Simulation summary

Compound  Symmetry  System  Method  Remark  Result
amorphous phase of In-Ga-Zn-O with 1:2:1 cation stoichiometry  -  In atom (bonded to 6 O; 2.85 Å from the defect) at interstitial H (charge -1; as H on metal; nearest metals Zn at 1.6 Å, In at 1.9 Å, Ga at 2.8 Å, In at 2.9 Å and In at 2.9 Å)  r2SCAN  not checked against measurements; a learned potential made the glass; usually not the lowest form at this charge; without the cell's charged background, about 0.2 eV higher per unit of positive charge; with the core hole its sign may differ  In 1s binding energy shift in the initial-state approximation, relative to the In mean in the pristine film -0.50 eV; In 1s binding energy shift without final-state effects, relative to the same atom in the absence of the defect -0.24 eV
α-Si3N4  P31c  Ir on Si's site, on the 6c site with 4 N neighbours at a mean 1.74 Å  r²SCAN with HSE06 band edges  a further charge may be stable  minimum stable charge q_min -5 e
RuCl4* on Al-terminated RuAl(100)  -  -  rev-vdW-DF2  -  nearest surface Al distance from adsorbate Ru 2.82 Å; nearest surface Al distance from adsorbate Cl 2.28 Å; internal Ru-Cl bond length of the adsorbate 2.40 Å
gas-phase reaction Bi(NHMe)3 → Bi(NHMe)2 + NHMe  -  -  ωB97M(2)//PBE0-D3(BJ)  not checked against measurements  BDE at 298 K 221.5 kJ mol⁻¹
Gd-doped tetragonal (P42/nmc) Hf0.5Zr0.5O2 with Gd on 6.25% of cation sites and compensating vacancies on 1.56% of O sites  -  film constrained in plane to the (001) net of the polar phase, biaxially strained by -3%, own lowest-energy orientation, alloy modeled by one Hf15Zr15Gd2O63 SQS  LDA  not checked against measurements  orientationally averaged ε∞ 5.36
threefold-coordinated Si atom (O_3≡Si•) near the interface of SiO2 on Si(001) (model 2)  -  z = 2.6 Å into amorphous SiO2, with z = 0 at interface 1  r2SCAN  one site in one model; its depth differs with its charge; the same calculation in HSE06 missed its lab check  Hubbard U of the defect level, U_eff, with q = 0 as the middle charge state 1.59 eV
polar orthorhombic (Pca21) Hf0.5Zr0.5O2 with Sc on 12.5% of the cation sites and compensating vacancies on 3.12% of the O sites  -  (111) film at +2% biaxial strain, one quasi-random Hf14Zr14Sc4O62 cell  r²SCAN+rVV10  the polar phase is strongly distorted  average volume per cation 34.13 Å^3; avg. polar displacement of anions vs. ideal fluorite lattice sites 0.185 Å; half the trace of the in-plane stress tensor (tensile positive) 5.7 GPa
gaseous As(NH2)3  -  -  PBE0-D3(BJ)  -  magnitude of the dipole moment 0.97 D; ε_HOMO -6.66 eV; calculated H-L gap 6.39 eV; zero point energy 206.6 kJ mol⁻¹; S⦵(298 K) 329 J/(mol K); harmonic IR peak position of the most intense band 529 cm-1
gas-phase reaction BH2F → BH + HF  -  -  transition-state theory on PBE0-D3(BJ)  not checked against measurements; the saddle lies below the separated products  log10 of the high-pressure-limit rate constant in s⁻¹ at 200 °C -39.1; log10 of the high-pressure-limit rate constant in s⁻¹ at 300 °C -29.7; log10 of the high-pressure-limit rate constant in s⁻¹ at 400 °C -23.1
gas-phase reaction Ti(NMe2)4 + NH3 → Ti(NH2)(NMe2)3 + HNMe2  -  -  transition-state theory on PBE0-D3(BJ)  not checked against measurements; the barrier from the reactants' complex may be much higher  decadic logarithm of the rate per molecule (s⁻¹) at T = 200 °C with 100 Pa of the co-reactant -3.2; decadic logarithm of the rate per molecule (s⁻¹) at T = 300 °C with 100 Pa of the co-reactant -2.2; decadic logarithm of the rate per molecule (s⁻¹) at T = 400 °C with 100 Pa of the co-reactant -1.4
amorphous phase of In-Ga-Zn-O with 3:1:2 cation stoichiometry  -  O atom (bonded to 3 In and 1 Ga; 3.25 Å from the defect) at an O vacancy (charge 0; the missing O was bonded to 2 In, 1 Ga and 1 Zn; nearest metals Ga at 1.5 Å, In at 1.9 Å, Zn at 2.0 Å, In at 2.6 Å and Ga at 3.0 Å)  LAK on r²SCAN geometries  such values missed their lab check; a learned potential made the glass  ¹⁷O C_Q -2.58 MHz
elementary step CH3CH2C* + * → CH3CHC* + H* on Ru(0001)  -  -  harmonic transition-state theory on optB88-vdW//rev-vdW-DF2  the same calculation in rev-vdW-DF2 missed its lab check on barriers  log10(kf/s⁻¹) at 200 °C 9.1; log10(kf/s⁻¹) at 300 °C 9.7; log10(kf/s⁻¹) at 400 °C 10.1; log10 of the reverse rate constant in s⁻¹ at 300 °C, per site at unit coverages 8.0
amorphous In-Zn-O with In:Zn = 1:1  -  O atom (neighbours Zn at 1.92 Å (which has 4 O), Zn at 1.95 Å (4 O), Zn at 1.97 Å (3 O), In at 2.28 Å (6 O); 3.37 Å from the defect) at an O vacancy (charge +1; the missing O was bonded to 1 In and 2 Zn; nearest metals Zn at 1.7 Å, Zn at 2.0 Å, In at 2.4 Å, In at 3.4 Å and Zn at 3.6 Å)  r2SCAN  a learned potential made the glass; the structure isn't a minimum in HSE06; it may ionize in a larger cell; this form is never the stable one in HSE06  s-projected atomic spin population (PAW sphere) 0.004 electrons; np↑ − np↓ within the atomic PAW sphere 0.047 electrons
amorphous HfO2 and amorphous SiO2 between TiN(001) electrodes with 1.7 more O per nm²  -  O atom (bonded to 3 Hf at 2.05 to 2.25 Å; 2.9 Å from the defect's centre; 4.3 Å into the amorphous HfO2 from the electrode's outer plane) at interstitial O (2.0 Å into the amorphous HfO2 from the electrode's outer plane) in a stack  r²SCAN ΔSCF  atoms' shifts narrowly missed their lab check; one small model of the interface; includes a wider rearrangement of the stack; atoms move off their sites; the oxide's binding energies are probably too high  XPS binding energy of O 1s with respect to the Fermi level, calibrated to a single experimental line 531.07 eV
5-layer stack of H-MoTe2 in AbA CaC AbA CaC AbA stacking  -  anion positions in capital letters, lowest atomic plane first  optB86b-vdW  not checked against measurements  ⟨φ⟩_2 − ⟨φ⟩_1 (layer averages of the electrostatic potential at the atoms, numbered from the lowest layer) 60.5 mV; ⟨φ⟩_3 − ⟨φ⟩_2 (layer averages of the electrostatic potential at the atoms, numbered from the lowest layer) -49.7 mV; ⟨φ⟩_4 − ⟨φ⟩_3 (layer averages of the electrostatic potential at the atoms, numbered from the lowest layer) 49.7 mV; ⟨φ⟩_5 − ⟨φ⟩_4 (layer averages of the electrostatic potential at the atoms, numbered from the lowest layer) -60.5 mV
elementary step MoF5* + * → MoF4* + F* on Mo(110)  -  -  rev-vdW-DF2  this method missed its lab check; it probably has a faster way to split  Ea from the adsorbed reactant 0.09 eV; Ea,app (from the gas-phase reactant) -3.91 eV
atomic chlorine adsorbed as a layer on N/Ti-terminated TiN(100)  -  surface cell area 1.07 nm²  rev-vdW-DF2  not checked against measurements; at best metastable in rev-vdW-DF2; a forced packing, past saturation  average formation energy per adsorbed species at 12.1 per square nanometre, relative to Cl2 in the gas phase -1.52 eV
gas-phase dissociative electron attachment e⁻ + LaCl3(NCMe) → LaCl2(NCMe)⁻ + Cl  -  NCMe: acetonitrile  PBE0-D3(BJ)//ωB97X-D3(BJ)  not checked against measurements  0 K thermochemical limit for the reaction 3.10 eV
amorphous HfO2 with 6.7 OH per 100 Å² of surface  -  (cyclopentadienyl)tris(dimethylamido)hafnium adsorbed on a full inhibitor layer of pivalic acid (bound by tBuCOOH + OH* → C5H9O2* + H2O; 3.3 per nm²), less one molecule per cell,, 1.19 nm² slab cell, gas phase at 10 Pa  transition-state theory on optB88-vdW//r²SCAN+rVV10  not checked against measurements; one patch of a glass that a learned potential made; with estimated vibrations  log10 θeq of the intact molecule at 250 °C, neglecting reactions -2.6
polar orthorhombic (Pca21) Hf0.5Zr0.5O2 with Y on 6.25% of the cation sites and compensating vacancies on 1.56% of the O sites  -  (111) film at -1% biaxial strain, one quasi-random Hf15Zr15Y2O63 cell, uniform polarization reversal with the polar and spacer layers swapping roles  r²SCAN+rVV10  this method missed its lab check; real films switch at far lower fields  ideal coercive field from the steepest point of the switching energy profile, forward 10.3 MV/cm; Ec,int from the path's maximum slope, backward direction 8.5 MV/cm
one Sb atom on free-standing pristine monolayer 1H-MoTe2  -  -  r²SCAN+rVV10  this method missed its lab check  binding strength at the deepest site, measured from the isolated atom (positive if bound) 0.41 eV; relative energy of the permeation transition state (reference: isolated atom) 2.47 eV; most favourable site energy per Sb atom relative to bulk Sb 2.39 eV; energy at the through-sheet saddle point with respect to bulk antimony 5.26 eV
Ca-Zr codoped zincblende GaN with 4.17% and 4.17% of the cations replaced, respectively  -  fully relaxed, single Ga44Ca2Zr2N48 SQS  r²SCAN+rVV10  -  effective coordination number (ECN) of N 3.9; d_mean(N), bond length 1.957 Å
slab model of the antipolar orthorhombic Pbca ZrO2 (011) surface (free-standing, 7 cation layers)  -  Miller indices referred to a 10.1 × 5.3 × 5.1 Å cell, clean surface  r²SCAN+rVV10  not checked against measurements  ECoN in cation layer 1 from the surface (mean of both sides) 4.7; ECoN in cation layer 2 from the surface (mean of both sides) 6.2; ECoN in cation layer 3 from the surface (mean of both sides) 6.8; ECoN in cation layer 4 from the surface (mean of both sides) 6.8
substitutional N on the O site in amorphous In-Ga-O (In:Ga = 1:1)  -  charge +1, as N bonded to an O, with O bonded to Ga at 1.84 Å, and N bonded to Ga at 2.00 Å, In at 2.17 Å, In at 2.33 Å  r2SCAN  a learned potential made the glass  O–N bond distance 1.527 Å; highest local vibrational mode frequency of the defect (harmonic, frozen host) 771 cm-1; Bader charge q_Bader of that O -0.87 e; Bader charge q_Bader of that N -0.93 e
the gas-phase reaction Ni(thd)2 → Ni(thd) + thd  -  thd: 2,2,6,6-tetramethyl-3,5-heptanedionato  a collision-limit estimate on ωB97M-V//PBE0-D3(BJ)  not checked against measurements; spin-contaminated; a ground state's spin is unsure  upper bound on log10(k∞/s⁻¹) at 200 °C -19.6; upper bound on log10(k∞/s⁻¹) at 300 °C -12.1; upper bound on log10(k∞/s⁻¹) at 400 °C -6.9
bare a-InGaZnO4 surface  -  surface O atom (bonded to 3 Zn, and to Al of the adsorbate; 1.6 Å below the adsorbate-free surface's top heavy atom) beside reacted AlEt3 (split into C4H10Al (on O) and C2H5 (on Ga)), areal coverage of 0.86 per square nanometer  PBEsol ΔSCF on r²SCAN+rVV10 geometries  its lab check passed, but had no case like this; one small patch, and a learned potential made the glass; other products may be lower  O 1s core-electron binding energy (CEBE) from the adsorbate-free substrate's vacuum level on a scale anchored to one measured line 536.95 eV; O 1s core-level shift with respect to the substrate line 0.86 eV
HfF4 (100)  -  reaction Hf(CO)2* + 4 F* → Hf vacancy + HfF4(CO)2(g) at a top Hf atom (originally bonded to 6 F), 1.52 nm² surface cell  RPBE//r²SCAN+rVV10  not checked against measurements  energy cost of releasing the etch product from the surface into the gas phase 0.20 eV
the gas-phase dissociation Rh(acac)(C2H4)2 → Rh(C2H4)2 + acac  -  acac: acetylacetonato  r²SCAN-D4//ωB97X-D3(BJ)  not checked against measurements  energy required to break the bond at T = 0 K 3.90 eV
reactant-side complex (CH3CH2OH + SiF(OSiH3)3 → HF + Si(OSiH3)3(OCH2CH3), gas phase)  -  singlet; second reactant: a molecular model of a fluoride; surface modeled: silica  ωB97X-D3(BJ)  -  ΔS(298 K, 1 bar) relative to separated reactants -169.8 J/(mol K); Hirshfeld partial charge summed over the first reactant's atoms 0.13 e
the reaction Ni(Me-amd)* + H* → Ni* + HMe-amd* on Ni/Si-terminated NiSi(111)  -  HMe-amd: N,N'-dimethylacetamidine, Me-amd: N,N'-dimethylacetamidinate  optB88-vdW//rev-vdW-DF2  this method puts whole depositions too far uphill  ΔrE for separately adsorbed species 0.31 eV
Cl⁻ coordination to aqueous [TiCl2(H2O)4]²⁺ forming [TiCl3(H2O)3]⁺ and releasing H2O  -  -  DLPNO-CCSD(T)/CBS//B3LYP-D4 plus ωB97M-V/SMD solvation with no outer waters  the same calculation in ωB97M-V/SMD missed its lab check; the method's mean absolute error on like measurements is 9.5 log units  log10 of the association constant at 25 °C 17.1
carbon atom replacing selenium in a free-standing 1T-HfSe2 monolayer  -  -  r²SCAN+rVV10  depends on the cell's size; one charge is never the lowest in HSE06 (negative U); such values missed their lab check  (0/−1) CTL above the VBM 0.21 eV; (0/−1) CTL below the CBM 0.75 eV; absolute (0/-1) transition level (vacuum level = 0) -5.69 eV